Simulation summary

A (100) slab of triclinic RbCl3 (space group P-1) (22.0 Å film) was studied in HSE12s (remark: doubtful: the run may have ended in a false, metastable or unconverged electronic or spin state), where its calculated energy gap equals 3.8 eV.

tetragonal BaSrLa8Mg2 (space group I4/mmm) was studied in DFT (PBEsol), where its calculated energy gap equals 0.0 eV.

Within HSE06 hybrid DFT, a (010) slab of monoclinic Na2Cu2ZrS4 (space group C2/m) (3.7 Å film) is found to have a calculated energy gap of 3.2 eV.

Within N12-SX, a (11-20) slab of β-strontium cyanamide (space group R-3m) (7.9 Å film) is found to have a calculated energy gap of 3.5 eV.

Within HSE06 hybrid DFT, Ta5Pt (space group Cmmm) is found to have a calculated energy gap of 0.0 eV.

Within HSE06 hybrid DFT, monoclinic Nb3Mo2CrC6 (space group C2/m) is found to have a calculated energy gap of 0.0 eV.

Ba3In2O4S2 (space group I4/mmm) was studied in r2SCAN meta-GGA, where its calculated energy gap equals 0.7 eV.

tetragonal AlGaPAs (space group I-4m2) was studied in HSE06 hybrid DFT, where its calculated energy gap equals 0.0 eV.

A (001) slab of tetragonal Mg2PdSn2 (space group I4_1/amd) (19.6 Å film) was studied in HSE06 hybrid DFT, where its calculated energy gap equals 0.0 eV.

Within HSE06 hybrid DFT, a (001) slab of orthorhombic KLiCu2Br4 (space group I222) (12.5 Å film) is found to have a calculated energy gap of 3.7 eV.

Within MS-PBEl, the (001) surface of Ca2Pd6Ga (space group C2/m) (17.6 Å film) is found to have a calculated energy gap of 0.0 eV.

monoclinic In8TeSeS2 (space group Cm) was studied in HSE06 hybrid DFT, where its calculated energy gap equals 0.0 eV.